Calculated properties

formula  space group  system  functional  bulk modulus B_0 [GPa]
Zr3Rh  Pm-3n  on the lattice of Nb3Rh  PET-OMat-S (machine-learned potential)  222